{"compound": "Ni3Ca2P4", "space_group": "P-4m2, tetragonal", "method": "DFT-r2SCAN", "formation energy per atom [eV/atom]": -0.91}
{"compound": "YSe2S", "space_group": "Cmcm, orthorhombic", "method": "HSE06+D3", "formation energy per atom [eV/atom]": -1.52}